Q: What does r2SCAN+rVV10 give for a neutral C atom on Si's site in clean Si(001)-2×1, strained by −3.0% in its plane (2.22 nm² cell)?
A: The Hirshfeld charge of the C atom (in the top atomic layer) is -0.32 e, the Hirshfeld charge of the C atom (in the second atomic layer) is -0.28 e, the Hirshfeld charge of the C atom (in the third atomic layer (between the dimer rows)) is -0.26 e, the Hirshfeld charge of the C atom (in the fourth atomic layer (between the dimer rows)) is -0.26 e, the Hirshfeld charge of the C atom (in the fourth atomic layer (under a dimer row)) is -0.27 e and the Hirshfeld charge of the C atom (in the sixth atomic layer) is -0.26 e.